Calculated properties

Zr2TiIr9 (space group #123) by r²SCAN -> resistivity times mean free path along worst axis 10.8 ×10⁻¹⁶ Ω m²